Calculated properties

Crystal; Symmetry; Theory; Density of states within about 0.2 eV of the Fermi level [states/eV per atom]
tetragonal hafnium indium aluminum carbide Hf2InAlC; P4/mmm, #123; DFT (LDA); 0.568